| compound | space group | case | theory | remark | result |
|---|---|---|---|---|---|
| α-quartz SiO2(10-10) with 7.6 vicinal silanols per nm², after replacing 2.3 OH per nm² by F | - | reaction OH(surface) + HF(g) → F(surface) + H2O(g), lateral cell area of 1.31 nm² | rev-vdW-DF2//r2SCAN+rVV10 | not checked against measurements | average reaction energy from zero to this coverage -0.16 eV; mean reaction energy between 0.8 nm⁻² and this coverage -0.18 eV |
| hafnium(IV) oxide | Pca2_1 | Ti-on-Hf substitution (TiHf), charge -2, spin 1, about C1 symmetry, nucleus: Hf with 7 O at 2.04 to 2.23 Å, 3.88 Å from the atom with the most spin | HSE | hardly checked against measurements for such a metal; the electron may be partly the host's own; the isotropic part lacks core polarization | A_iso(¹⁷⁷Hf) 2.03 MHz; dipolar ¹⁷⁷Hf hyperfine coupling constant T (A∥ = a_iso + 2T) 0.13 MHz |